{"formula": "wurtzite zinc selenide", "xc": "rSCAN", "remark": "doubtful: it includes the strain energy of another functional's geometry", "E_f [eV/atom]": -0.84, "expt.": "ZnSe (F-43m): formation enthalpy = -39.9 kcal/mol"}
{"formula": "ordered SnS0.5Se0.5", "sg": "Pmn2_1", "case": "external pressure of 1.5 GPa", "xc": "LDA", "mean atomic volume [Å3/atom]": 23.5}